- α-yttrium, +1.5% axial strain in the [11-20] direction: MEAM (force field) strain-induced change in total energy 1.375 meV/atom, axial stress under uniaxial loading (tensile positive) 0.877 GPa